ScZnIn₂ (0 0 1) in Cmcm, No. 63, 5.0 Å film
functional: hybrid DFT (HSE06)
remark: doubtful
density of states within about 0.2 eV of the Fermi energy: 0.540 states/eV per atom

Zr2Cu in I4/mmm, (110) surface, 11.3 Å film
functional: DFT-PBEsol
density of states within about 0.2 eV of the Fermi energy: 1.019 states/eV per atom

NiBi₂ (1 1 0) in Pa-3, No. 205, 9.2 Å film
functional: DFT-PBEsol
density of states within about 0.2 eV of the Fermi energy: 0.535 states/eV per atom

K₂N₂Cl (0 1 0) in C2/m, No. 12, 12.6 Å film
functional: DFT-PBEsol
density of states within about 0.2 eV of the Fermi energy: 0.544 states/eV per atom

Sc₆PtTe₂ (10-10) in P-62m, No. 189, 13.4 Å film
functional: HSE12
density of states within about 0.2 eV of the Fermi energy: 0.641 states/eV per atom

WPtNi (1 0 0) in I4mm, No. 107, 6.8 Å film
functional: DFT (r2SCAN)
density of states within about 0.2 eV of the Fermi energy: 0.704 states/eV per atom
spin polarization near EF: -9.01 %
maximum local spin moment: 0.611 Bohr magnetons

Nb₂Ru, slab cut parallel to the (001) plane, about 10 Å thick, with V for the outermost Nb
functional: PBEsol+SOC
density of states within about 0.2 eV of the Fermi energy: 1.175 states/eV per atom
maximum local spin moment: 1.837 Bohr magnetons
largest orbital moment magnitude on any atom: 0.014 Bohr magnetons

Ti₅Pd₃ (1 1 0) in P4/mmm, No. 123, 8.2 Å film
functional: hybrid DFT (HSE06)
density of states within about 0.2 eV of the Fermi energy: 0.582 states/eV per atom

Cu2GeTe3 in Imm2, (010) surface, 6.3 Å film
functional: DFT-PBEsol
density of states within about 0.2 eV of the Fermi energy: 0.363 states/eV per atom

FeGe₂, slab cut parallel to the (100) plane, about 9 Å thick
functional: HISS
density of states within about 0.2 eV of the Fermi energy: 0.317 states/eV per atom
spin polarization near EF: 7.77 %
maximum local spin moment: 2.703 Bohr magnetons

Pd₆CuAl₂ in Fmmm, No. 69
functional: BLYP
density of states within about 0.2 eV of the Fermi energy: 0.321 states/eV per atom

RuNi₂Cu (1 1 0) in P4/mmm, No. 123, 3.6 Å film
functional: BEEF-vdW
density of states within about 0.2 eV of the Fermi energy: 1.280 states/eV per atom

WIr (1 1 0) in P4/mmm, No. 123, 5.8 Å film
functional: GAM
density of states within about 0.2 eV of the Fermi energy: 1.042 states/eV per atom

Ru₃Ir₂NiAl₂ (1 1 0) in P4/mmm, No. 123, 3.9 Å film
functional: r2SCAN+rVV10
density of states within about 0.2 eV of the Fermi energy: 1.539 states/eV per atom

Ag₄ZnIn₂ (1 0 0) in C2/m, No. 12, 17.4 Å film
functional: DFT (r2SCAN)
density of states within about 0.2 eV of the Fermi energy: 0.305 states/eV per atom

MgNi2Sb in Fm-3m, (110) surface, 6.5 Å film
functional: hybrid DFT (HSE06)
density of states within about 0.2 eV of the Fermi energy: 0.505 states/eV per atom